Calculated properties

At the DFT (r2SCAN) level, PbSnPd6Cd4 (C2/m) shows an avg. NN distance at the Cd site (14 neighbors) of 3.023 angstrom.